[PBEsol] V3IrN [Pm-3m]: density of states within about 0.2 eV of the Fermi energy = 0.781 states/eV per atom, shear modulus (VRH average) = 134.4 GPa, VRH-averaged elastic modulus E = 349.1 GPa, elastic stiffness c11 = 518.6 GPa, elastic stiffness c12 = 173.1 GPa, elastic stiffness c44 = 113.6 GPa
[AM05] CoCu3Al6 [P3m1]: density of states within about 0.2 eV of the Fermi energy = 0.193 states/eV per atom
[r²SCAN] LaInHgS3 [Cmcm]: bulk modulus B_0 = 24 GPa
[optB86b-vdW+U] SrMoPO2 [P4/mmm]: density of states within about 0.2 eV of the Fermi energy = 0.319 states/eV per atom